DFT (LDA) predicts that a neutral aluminum antisite on the copper site in Al$_4$CuMn (I422) (24-atom cell) has an electronic DOS in a window of about ±0.4 eV centered on the Fermi energy of 0.496 states/eV per atom, a spin polarization near the Fermi level of 22.89 %, a total spin moment per cell of 5.232 μB and a maximum site-projected spin moment of 1.334 μB.
PET-OMat-S (machine-learned potential) predicts that the (010) surface of frohbergite (FeTe$_2$) (9.2 Å film) has a surface energy σ of 0.67 J/m2.
DFT (PBEsol) gives a neutral molybdenum vacancy in α-MoNa$_2$O$_4$ (28-atom cell, from the pure elements) an E$_{form}$ of 16.96 eV.
vdW-DF-cx predicts that PbPdSr$_4$ (100) (Pmn2$_1$) (8.0 Å film) has an electron affinity of 1.44 eV.
DFT (LDA) predicts that the (11-20) surface of In2Ga3P5 (R3m) (4.0 Å film) (remark: doubtful: it includes the strain energy of another functional's geometry) has a surface energy σ of 0.71 J/m2.
GFN1-xTB (tight binding) gives a neutral selenium antisite on the platinum site in sudovikovite (PtSe$_2$) (under +1.5% of biaxial strain in the (0001) plane, 27-atom cell) (remark: doubtful: the average over energy may be far from the value at the Fermi level itself, and can even change the other way) an electronic DOS in a window of about ±0.4 eV centered on the Fermi energy of 0.294 states/eV per atom.
DFT (PBE) predicts that Cr$_2$Ge$_6$Mo (001) (C222) (13.4 Å film) (remark: doubtful) has a surface energy σ of 1.11 J/m2.
DFT (r2SCAN) predicts that Pb$_3$S$_5$Sn$_2$ (010) (C2/m) (8.8 Å film) has a calculated E$_{gap}$ of 0.85 eV.